DFT results

compound  space group  system  method  remark  me* [m_0]
sodium strontium selenide (Na2SrSe2)  P-3m1  -  r²SCAN  -  0.25
Sn2Pb2TeSSe2  Cm  superlattice with 1/1 periodicity  rev-vdW-DF2  -  0.20
LuYH2ClI3  P3m1  superlattice with 1/1 periodicity  LDA  -  0.79
barium strontium tin nitride (BaSrSn2N4)  I-4  superlattice with 1/1 periodicity  HSE  -  0.27
RhNa2SbSe4  P2_1/m  superlattice with 2/2 periodicity  LAK  -  0.68
B2AsP  P-4m2  superlattice with 2/2 periodicity  GFN1-xTB (tight binding)  -  0.38
hafnium zirconium ruthenium nitride (HfZrRu2N4)  P2/m  -  r²SCAN  -  0.21
SrBaSe4Te2  P2_1  superlattice with 2/2 periodicity  GGA-PBEsol  -  0.27
aluminum niobium oxide (AlNbO4)  Fd-3m  -  r²SCAN  doubtful  2.37
MgSrBa2Se2S2  Pm  superlattice with 3/3 periodicity  GGA-PBEsol  -  0.42
Na4SiGeO6  Cm  superlattice with 2/2 periodicity  r²SCAN  -  0.48
rubidium strontium calcium arsenide (Rb2SrCaAs2)  P-4m2  -  GGA-PBEsol  -  0.21
chalcopyrite-type CuPN2  -  -  LDA  -  0.42
cerium tin oxide (CeSnO4)  P4/mmm  superlattice with 1/1 periodicity  MS-PBEl  -  0.30
cesium aluminum bismuth hydride (CsAlBiH)  P3m1  -  TPSS  -  0.06
MoWAsPBr2  P3m1  superlattice with 1/1 periodicity  mTASK  -  0.64